Computed values

* AgCa2LiI6 (R3, No. 146): DFT (r2SCAN) (remark: doubtful) directionally averaged hole effective mass (harmonic mean) 4.072 mₑ
* Al3CuP2Se2 (P-4m2, No. 115): DFT (r2SCAN) directionally averaged hole effective mass (harmonic mean) 0.669 mₑ
* Mo3S5Se (R3, No. 146): GFN1-xTB (tight binding) (remark: doubtful: it relaxed to a cell whose proportions differ from the given one's by over 8%) directionally averaged hole effective mass (harmonic mean) 1.465 mₑ, G_Hill 16.23 GPa, Young's modulus (Voigt–Reuss–Hill average) 43.72 GPa, elastic tensor component C11 128.8 GPa, elastic tensor component C12 42.43 GPa
* magnesium niobate (MgNb2O6) (P2_1/c, No. 14): DFT (PBEsol) (remark: doubtful) directionally averaged hole effective mass (harmonic mean) 3.668 mₑ
* Pb2H2O2ClBr (P3m1, No. 156): DFT (PBEsol) directionally averaged hole effective mass (harmonic mean) 1.732 mₑ, G_Hill 12.23 GPa, Young's modulus (Voigt–Reuss–Hill average) 33.45 GPa, elastic tensor component C11 57.63 GPa, elastic tensor component C12 36.52 GPa
* LaSH (P-6m2, No. 187): DFT (LDA) directionally averaged hole effective mass (harmonic mean) 0.398 mₑ, G_Hill 56.86 GPa, Young's modulus (Voigt–Reuss–Hill average) 141.4 GPa, elastic tensor component C11 179.0 GPa, elastic tensor component C12 65.93 GPa
* Li2Sr2PSb (P-6m2): DFT (PBEsol) directionally averaged hole effective mass (harmonic mean) 0.259 mₑ, G_Hill 32.00 GPa, Young's modulus (Voigt–Reuss–Hill average) 76.07 GPa, elastic tensor component C11 91.99 GPa, elastic tensor component C12 20.98 GPa
* AuAgSrBaO4 (P-1, No. 2): DFT (PBEsol) (remark: doubtful) directionally averaged hole effective mass (harmonic mean) 1.479 mₑ
* MgBa2P2 (Cmc2_1, No. 36): DFT (r2SCAN) directionally averaged hole effective mass (harmonic mean) 0.568 mₑ
* SnCdPbS3 (P3m1, No. 156): DFT (r2SCAN) directionally averaged hole effective mass (harmonic mean) 0.469 mₑ
* AgBiSBr2 (Cmcm): TM directionally averaged hole effective mass (harmonic mean) 0.789 mₑ
* Mg5STe4 (R3m, No. 160): MS1 directionally averaged hole effective mass (harmonic mean) 0.563 mₑ
* zinc metaborate (ZnB2O4) (Cccm, No. 66): DFT (PBEsol) (remark: doubtful) directionally averaged hole effective mass (harmonic mean) 4.881 mₑ
* MgAs2O6 (P-31m, No. 162): AM05 (remark: doubtful) directionally averaged hole effective mass (harmonic mean) 3.449 mₑ
* TiCd2O4 (C2/m, No. 12): PBEsol+U (remark: doubtful) directionally averaged hole effective mass (harmonic mean) 2.446 mₑ
* Li2CsTeI (I4mm, No. 107): DFT (PBEsol) (remark: doubtful) directionally averaged hole effective mass (harmonic mean) 1.058 mₑ
* Mg2GeS4 (I-42m): DFT (r2SCAN) directionally averaged hole effective mass (harmonic mean) 1.660 mₑ
* Ba3B2Hf3O12 (P-62m, No. 189): DFT (PBEsol) (remark: doubtful) directionally averaged hole effective mass (harmonic mean) 2.653 mₑ
* YIn2AlN4 (I-4): DFT (PBEsol) (remark: doubtful) directionally averaged hole effective mass (harmonic mean) 2.187 mₑ
* Al2GaAs2Sb (Imm2, No. 44): PBEsol+D3(BJ) directionally averaged hole effective mass (harmonic mean) 0.181 mₑ
* Zn4Mg2S3Te3 (P3m1, No. 156): DFT (r2SCAN) directionally averaged hole effective mass (harmonic mean) 0.340 mₑ
* Al2Cu2SSe3 (C2, No. 5): DFT (r2SCAN) directionally averaged hole effective mass (harmonic mean) 0.546 mₑ
* Al2CuAuTe4 (I-42m, No. 121): r²SCAN+SOC directionally averaged hole effective mass (harmonic mean) 0.182 mₑ
* CaK2IBr3 (Cm, No. 8): DFT (r2SCAN) (remark: doubtful) directionally averaged hole effective mass (harmonic mean) 1.356 mₑ
* ZnCdMgTe3 (R3m, No. 160): DFT (LDA) directionally averaged hole effective mass (harmonic mean) 0.239 mₑ
* Be2Si2P3Sb (C2, No. 5): DFT (r2SCAN) directionally averaged hole effective mass (harmonic mean) 0.293 mₑ
* TaLa2NaS5O (P1, No. 1): DFT (PBEsol) directionally averaged hole effective mass (harmonic mean) 0.645 mₑ, G_Hill 21.36 GPa, Young's modulus (Voigt–Reuss–Hill average) 55.50 GPa, highest Gamma-point phonon wavenumber of the calculated cell 559.3 cm⁻¹, ν_VRH 0.299, longitudinal sound velocity vl (polycrystalline) 3.843 km/s
* Sr4GeSeI2 (P2/m, No. 10): r²SCAN+rVV10 (remark: doubtful) directionally averaged hole effective mass (harmonic mean) 0.404 mₑ
* Bi4SnSe7 (P-3m1, No. 164): r²SCAN+rVV10 directionally averaged hole effective mass (harmonic mean) 0.305 mₑ
* Tl3SeCl (C2/m, No. 12): rVV10 directionally averaged hole effective mass (harmonic mean) 0.434 mₑ, G_Hill 5.41 GPa, Young's modulus (Voigt–Reuss–Hill average) 15.01 GPa, ν_VRH 0.388, longitudinal sound velocity vl (polycrystalline) 2.002 km/s
* GaSnNaF6 (P3, No. 143): rVV10 (remark: doubtful) directionally averaged hole effective mass (harmonic mean) 7.034 mₑ
* platinum(II) sulfate (PtSO4) (I-4, No. 82): optB86b-vdW (remark: doubtful) directionally averaged hole effective mass (harmonic mean) 2.403 mₑ